Computed values

Within PBEsol ΔSCF on r2SCAN+rVV10 geometries, a Si atom (in H8NSi3; bonded to 3 H and N; one of 2 alike) of the adsorbed product of the step O-H* + SiH3(NSi2H6) → O-SiH2(NSi2H6)* + H2 on amorphous SiO2 with 4.1 OH per nm² (coverage 0.69 per nm²) (remark: not checked against measurements; one small patch, and a learned potential made the glass; the surface is metastable, as it has a lower form; the product may have lower forms) is found to have a Si 2p3/2 binding energy shift relative to Si bonded to 3 H and N in gas-phase SiH3(NSi2H6) of -0.56 eV.